r²SCAN gives tetragonal Pd<sub>6</sub>VZr in P4/mmm a formation enthalpy of -0.56 eV/atom.
r2SCAN shifted to the HSE06 gap gives tetragonal Y<sub>2</sub>Ba<sub>3</sub>F<sub>12</sub> in P4/mbm a refractive index n (λ → ∞) of 1.54, an ion-clamped dielectric constant of 2.36, a refractive index at 589 nm of 1.55, an optical anisotropy Δn in the long-wavelength limit of 0.010, a birefringence Δn at 589 nm of 0.010 and an Abbe number of 96.